Calculated properties

Mn monomer on Mo(211) by r²SCAN+rVV10 (remark: the slab's magnetism may be an artefact) => distance to the nearest Mo atom (at its lowest site) 2.62 Å, height above the clean surface's outermost atom (at its lowest site) 1.31 Å, Bader charge (at its lowest site) 0.22 e, magnitude of its Hirshfeld spin moment (at its lowest site) 4.33 μB